{"formula": "ErCd4", "sg": "No. 74", "case": "(011)-oriented surface", "xc": "r²SCAN", "surface formation energy [J/m^2]": 0.75}
{"formula": "stannite CuZn2InS4", "sg": "I-42m", "case": "(101) surface", "xc": "r2SCAN+rVV10", "surface formation energy [J/m^2]": 0.75}
{"formula": "Sc2MgO", "sg": "No. 166", "case": "(10-17)-oriented surface", "xc": "r²SCAN", "surface formation energy [J/m^2]": 1.20}
{"formula": "Dy", "sg": "P63/mmc", "case": "(0001) surface", "xc": "r2SCAN+rVV10", "surface formation energy [J/m^2]": 1.24}
{"formula": "AgCdVO4", "sg": "No. 62", "case": "(001)-oriented surface", "xc": "r2SCAN+rVV10", "surface formation energy [J/m^2]": 0.90}
{"formula": "Y2Ru2O7", "sg": "Fd-3m", "case": "(210) surface", "xc": "r²SCAN", "remark": "may be polar", "surface formation energy [J/m^2]": 1.83}
{"formula": "Ta7W5", "sg": "Cmmm", "case": "(120) surface", "xc": "r²SCAN", "surface formation energy [J/m^2]": 3.15}
{"formula": "Sc2InAl", "sg": "Fm-3m", "case": "(110) surface", "xc": "r²SCAN", "surface formation energy [J/m^2]": 1.16}
{"formula": "CsSmCdSe3", "sg": "No. 63", "case": "(130)-oriented surface", "xc": "r2SCAN+rVV10", "surface formation energy [J/m^2]": 0.43}
{"formula": "BaCeN2", "sg": "No. 194", "case": "(11-20)-oriented surface", "xc": "r²SCAN", "surface formation energy [J/m^2]": 0.77}
{"formula": "Ta2V3Si", "sg": "No. 194", "case": "(11-23)-oriented surface", "xc": "r²SCAN", "surface formation energy [J/m^2]": 2.91}
{"formula": "Sr2ScSbO6", "sg": "No. 14", "case": "(11-1)-oriented surface", "xc": "r²SCAN", "surface formation energy [J/m^2]": 1.33}
{"formula": "MgCd2Te3", "sg": "No. 44", "case": "(132)-oriented surface", "xc": "r2SCAN+rVV10", "surface formation energy [J/m^2]": 0.41}
{"formula": "Cu2GeTeS2", "sg": "No. 44", "case": "(011)-oriented surface", "xc": "r2SCAN+rVV10", "surface formation energy [J/m^2]": 0.53}
{"formula": "Er5Ni3Al3Ge4", "sg": "No. 59", "case": "(021)-oriented surface, no spin", "xc": "r²SCAN", "surface formation energy [J/m^2]": 1.47}
{"formula": "Ga5As3Se3", "sg": "No. 25", "case": "(100)-oriented surface", "xc": "r2SCAN+rVV10", "surface formation energy [J/m^2]": 0.70}